Computed values

We ran DFT-r2SCAN on an extra Br atom in amorphous TaN (mean over cells) (remark: not checked against measurements; a saddle's energy may be too low, if the glass itself settled; a cell of the glass isn't fully settled; the settled glass's own saddles weren't calculated, which makes the barrier unsure; a learned potential made the glass) and found that its ZPVE correction to the permeation activation energy, Br2 gas reference is 0.02 eV.